DFT results

amorphous phase of In-Ga-Zn-O with 10:1:1 cation stoichiometry, hydroxyl's O at interstitial H (charge +1) by LAK with a full core hole on r2SCAN geometries (remark: such values missed their lab check; a learned potential made the glass; some sites aren't minima in HSE06; some sites include a lasting rearrangement of the glass) → 1σ spread in the O K-edge centroid shift across 15 sites 0.20 eV, shift of the centroid of the O K-edge absorption (relative to the same atom without the defect, mean over the 4 sites where it's bonded to 2 In) 1.04 eV, 4-site average of the K-edge NEXAFS centroid shift for O bonded to 2 In and 1 Zn, with respect to the same atom in the defect-free cell 0.91 eV, shift of the centroid of the O K-edge absorption (relative to the same atom without the defect, mean over the 7 sites where it's bonded to 3 In) 1.01 eV